{"compound": "C-type yttrium oxide", "system": "Al–H defect pair (Al_Y–H_i), charge 0, spin 1/2, on the Y site with 6 O at a mean 2.28 Å, about C1 symmetry, nucleus: Y with 6 O at 2.20 to 2.46 Å, 3.97 Å from the atom with the most spin", "method": "r2SCAN on HSE06 geometries", "remark": "this charge is never the stable one; the isotropic part lacks core polarization", "isotropic ⁸⁹Y hyperfine coupling a [MHz]": -18.5, "axial ⁸⁹Y hyperfine coupling b (A∥ = a + 2b) [MHz]": -2.50}